DFT results

alpha-quartz SiO2 (P3221), Al on Si's site next to Ga on Si's site, charge -1, spin 1/2, about C1 symmetry, nucleus: Ga with 4 O at 1.78 to 1.90 Å, part of the defect, 1.9 Å from the atom with the most spin; PBEsol on HSE06 geometries (remark: the isotropic part lacks core polarization); isotropic hyperfine parameter a(⁶⁹Ga) -78.2 MHz; axial hyperfine coupling constant b of ⁶⁹Ga (with A∥ = a + 2b) 1.85 MHz
wurtzite GaN, pair made of iron on the gallium site and phosphorus on the nitrogen site (Fe_Ga–P_N), charge +1, spin 2, about C3v symmetry, nucleus: Ga with 3 N at 1.92 to 1.93 Å and 1 P at 2.26 Å, 3.71 Å from the atom with the most spin, mean of 3 alike; DD-PBE0 on HSE06 geometries (remark: may be spin-contaminated; the isotropic part lacks core polarization); isotropic hyperfine parameter a(⁶⁹Ga) 7.57 MHz; axial hyperfine coupling constant b of ⁶⁹Ga (with A∥ = a + 2b) 1.46 MHz
zinc-blende GaAs (F-43m), Cr on Ga's site, charge -1, spin 2, about Cs symmetry, nucleus: Ga with 4 As at 2.44 to 2.47 Å, 3.99 Å from the atom with the most spin, mean of 4 alike; HSE06 (remark: the isotropic part lacks core polarization); isotropic hyperfine parameter a(⁶⁹Ga) 20.7 MHz; axial hyperfine coupling constant b of ⁶⁹Ga (with A∥ = a + 2b) 0.53 MHz
InGaZnO4 (No. 10), pair made of a gallium antisite on the zinc site and lithium on the zinc site (Ga_Zn–Li_Zn), Ga and Zn ordered in rows, charge +1, spin 1/2, about C1 symmetry, nucleus: Ga with 4 O at 1.83 to 1.88 Å, 2.65 Å from the atom with the most spin; HSE06 (remark: the isotropic part lacks core polarization); isotropic hyperfine parameter a(⁶⁹Ga) -37.0 MHz; axial hyperfine coupling constant b of ⁶⁹Ga (with A∥ = a + 2b) -0.50 MHz
beta-Ga2O3 (C2/m), Ag on Ga's site, charge 0, spin 1, on the Ga site with 6 O at a mean 2.00 Å, about Cs symmetry, nucleus: Ga with 6 O at 1.93 to 2.06 Å, 3.08 Å from the atom with the most spin, mean of 2 alike; r2SCAN on HSE06 geometries (remark: the isotropic part lacks core polarization; in a test radical the isotropic part was over 25% off the all-electron value); isotropic hyperfine parameter a(⁶⁹Ga) -20.9 MHz; axial hyperfine coupling constant b of ⁶⁹Ga (with A∥ = a + 2b) 0.31 MHz
zinc-blende GaP (No. 216), pair made of silicon on the gallium site and silicon on the gallium site (Si_Ga–Si_Ga), charge +1, spin 1/2, about C2v symmetry, nucleus: Ga with 4 P at 2.35 to 2.39 Å, 3.78 Å from the atom with the most spin, mean of 4 alike; DD-PBE0 on HSE06 geometries (remark: the isotropic part lacks core polarization); isotropic hyperfine parameter a(⁶⁹Ga) 16.7 MHz; axial hyperfine coupling constant b of ⁶⁹Ga (with A∥ = a + 2b) -0.58 MHz